crystal; symmetry; case; method; remark; result
methanol on the bare GaN(10-10) surface; -; coverage 1.01 per nm², intact; RPBE-D3//r²SCAN+rVV10; "not checked against measurements; at best metastable, as a reacted form is lower in r2SCAN+rVV10"; electronic adsorption energy ΔE_ads, exothermic negative -0.95 eV
4H-SiC; P63mc; In on Si's site, 4H polytype, hexagonal (h) Si site, charge -1, no free-carrier scattering, 1e20 defects/cm³, 300 K, relaxation-time approximation; HSE06 (partly with r²SCAN force constants) + T-matrix and Boltzmann transport; "the same calculation in r2SCAN missed its lab check on dopants that give free carriers; the defect's scattering is probably a little low; from a small supercell, whose images affect the defect strongly"; "cut-off frequency below which phonon modes account for 50% of the lattice heat conduction 2.6 THz; phonon mean free path at 50% cumulative thermal conductivity 1000 nm"
pre-reaction complex for the gas-phase abstraction reaction MoO2Br2 + H → MoO2Br + HBr; -; doublet; ωB97M-V//ωB97X-D3(BJ); not checked against measurements; 298 K enthalpy referenced to the isolated reactants -17.0 kJ/mol
gaseous MoF4(NH2); -; name: amidotetrafluoromolybdenum; binary-encounter-Bethe (BEB) theory on Hartree-Fock orbitals with an ωB97M-V threshold; "not checked against measurements; Hartree-Fock's electronic state may differ from DFT's"; "⟨σ_ion v⟩ for Maxwellian electrons at kT_e = 2 eV 6.3e-17 m³/s; ⟨σ_ion v⟩ for Maxwellian electrons at kT_e = 3 eV 6.1e-16 m³/s; ⟨σ_ion v⟩ for Maxwellian electrons at kT_e = 5 eV 5.3e-15 m³/s; ⟨σ_ion v⟩ for Maxwellian electrons at kT_e = 10 eV 3.9e-14 m³/s"
interstitial O in the Rh(111) subsurface; -; the most weakly bound atom of an adsorbed layer of 10.6 O atoms/nm² (6 per cell), with the others left on the surface, most stable site 2.15 to 4.3 Å deep; rev-vdW-DF2; this method missed its lab check on pure metals; energy relative to adsorbed O 2.21 eV
orthorhombic nickel monosilicide (NiSi); Pnma, #62; randomly distributed C interstitials, 6.2 per 100 lattice sites, begun on the site that a learned potential chose; DFT (PBEsol); "the interstitials may not be on their most stable site; many defects may have changed form on relaxing; a cell changed shape, which a film might not allow"; "root mean square deviation (RMSD) of atomic positions from the lattice sites 0.36 Å; largest principal strain against the perfect crystal at equal volume (in any cell, uncertain by up to 2 points) 3.2 %; average interstitial–Si coordination number 3.4; average interstitial–Ni coordination number 2.1"
amorphous InGaZnO4 with a low mass density of 4.75 g cm⁻³; -; "O atom (bonded to 1 In, 1 Ga and 1 Zn; 3.76 Å from the defect) at an O vacancy holding one H (charge -1; as H on metal; the missing O was bonded to 3 In; nearest metals In at 2.0 Å, In at 2.6 Å, In at 2.9 Å, Zn at 3.1 Å and In at 3.6 Å)"; LAK on r²SCAN geometries; "such values missed their lab check; a learned potential made the glass; metals trap two of the electrons, and in HSE06 such forms are almost never as stable as charge +1"; ¹⁷O quadrupolar coupling constant C_Q 4.55 MHz
amorphous SiC:H dielectric whose H atomic fraction is 42% (represented by Si40C44H60); -; one HCl molecule; r²SCAN on r²SCAN+rVV10 geometries; "not checked against measurements; the glass is a bond-switching model; for the intact gas, which may also react with the glass"; solution energy E_sol at the lowest-energy site (gas-phase reference, negative = bound, median over 5 simulation cells) 0.13 eV
F in place of one Co atom in the top plane of the ferromagnetic Co(0001) surface; -; F relaxes off the site; r²SCAN+rVV10 on rescaled rev-vdW-DF2 geometries; the same calculation in rev-vdW-DF2 missed its lab check on pure metals; "substitution energy with F referenced to HF(g) − ½ H2(g) and Co to ferromagnetic bulk Co 0.24 eV; ΔE_seg (this site minus the equivalent site at 4.0 Å depth) -2.68 eV"
Ir; Fm-3m; under a constant hydrostatic pressure of 8 GPa, in tension along [100], other stresses relaxed, stress and strain counted from the hydrostatic state; DFT (r2SCAN); -; "dilatation at 1% applied strain in tension 0.4 %; dilatation at 2.5% applied strain in tension 1.1 %; dilatation at 5% applied strain in tension 2.3 %; dilatation at 7.5% applied strain in tension 3.6 %; dilatation at 10% applied strain in tension 4.9 %"
the gas-phase dissociative electron attachment e⁻ + ScCl2(SH) → ScCl(SH) + Cl⁻; -; -; r²SCAN-D4//ωB97X-D3(BJ); not checked against measurements; thermodynamic threshold (T = 0 K) 1.71 eV
a-Si3N4 with 4.3 NH2/nm² and 4.3 NH/nm²; -; "reaction N-H* + Hf(NMe2)4 → N-Hf(NMe2)3* + HNMe2 (Hf(NMe2)4 = tetrakis(dimethylamido)hafnium) at a full inhibitor layer of 2,2,6,6-tetramethyl-3,5-heptanedione (enol) (bound by Hthd + NH2* → C11H19O2* + NH3; 1.7 per nm²), less one molecule per cell,, 1.16 nm² cell, gas at 10 Pa"; transition-state theory on r²SCAN+rVV10; "not checked against measurements; its edge-sharing tetrahedra may be unusually reactive; one patch of a glass that a learned potential made; the reference layer relaxed to a lower form; the slab has a lower form; with estimated vibrations"; "log₁₀ of the net reaction rate per surface site (s⁻¹) at 150 °C, side reactions ignored -8.0; log₁₀ of the net reaction rate per surface site (s⁻¹) at 250 °C, side reactions ignored -7.9; log₁₀ of the net reaction rate per surface site (s⁻¹) at 350 °C, side reactions ignored -7.9"
gaseous CH3CH(CH3)NCHCHO; -; -; PBE0-D3(BJ); -; "μD 3.19 D; HOMO energy -7.60 eV; computed HOMO-LUMO gap 5.42 eV; zero-point vibrational energy (ZPVE) 353.4 kJ/mol; standard absolute entropy, 298 K 366 J/(mol K)"
amorphous In-Ga-Zn oxide (In:Ga:Zn = 1:1:2); -; "Zn atom (neighbours O at 1.90, 1.92, 1.94 and 2.05 Å; nearest metal Zn at 3.01 Å; 5.85 Å from the defect) at interstitial H (charge 0; as H on metal; nearest metals Zn at 1.7 Å, In at 1.8 Å, Zn at 2.7 Å, Ga at 3.3 Å and In at 3.4 Å)"; HSE06 on r²SCAN geometries; "a learned potential made the glass; the structure isn't a minimum in HSE06; the isotropic part lacks core polarization; this form is never the stable one in HSE06"; "⁶⁷Zn Fermi contact coupling constant -14.9 MHz; zinc-67 principal hyperfine parameter A of smallest magnitude -10.7 MHz; intermediate-magnitude principal component of the zinc-67 hyperfine interaction -15.8 MHz; principal ⁶⁷Zn HFCC (largest in magnitude) -18.0 MHz"
aqueous-phase [Co(C2H2N3)(H2O)5]+; -; "octahedral, quartet, ligand bound by 1 ring N; ligand, in any protonation state: 1,2,3-triazole"; B3LYP-D4/C-PCM with no outer waters; -; "distance from the Co center to the ligand's coordinated ring nitrogen 2.049 Å; distance from Co to the nearest coordinated water oxygen 2.126 Å; Co–H2O bond length (max) 2.164 Å"
O_i near the a-Al2O3/a-InGaZnO4 interface; -; 0.5 Å into the amorphous InGaZnO4 from interface 1, bonded to 1 O at charge +2, bonded to 2 Ga + 1 Zn at charge -2; hybrid DFT (HSE06); "one site in one model; includes a wider rearrangement of the stack; the defect moves or rebonds away from this site; this method missed its lab check"; effective Hubbard correlation energy U of the defect at charge 0 0.66 eV